Computed values

Q: What does PBE give for Ge1 Pb1 in F-43m (keeping the SnGe lattice)?
A: The mean distance to the closest neighbouring atom is 2.687 angstrom and the Pb-site bond length averaged over the 4 nearest neighbours is 2.687 angstrom.

Task: estimate the PBEsol result for N4 Nb3 Ta1 in Imm2 (+2.4% biaxial strain parallel to (001), zero out-of-plane strain).
Answer: mean distance to the closest neighbouring atom 2.213 angstrom, min. Nb–1NN distance 2.217 angstrom and longest Nb–X distance (X = first-shell neighbor) 2.244 angstrom

Q: What does r2SCAN+D3(BJ) give for Sb4S3Se3 in Pm (+1% uniaxial strain along [010], other dimensions held)?
A: The mean distance to the closest neighbouring atom is 2.571 angstrom, the min. S–1NN distance is 2.459 angstrom and the longest S–X distance (X = first-shell neighbor) is 2.704 angstrom.

Q: What does r2SCAN give for Mo3 N4 W1 in P63mc (+2% biaxial strain parallel to (0001), zero out-of-plane strain)?
A: The mean distance to the closest neighbouring atom is 2.155 angstrom, the min. Mo–1NN distance is 2.185 angstrom and the longest Mo–X distance (X = first-shell neighbor) is 2.258 angstrom.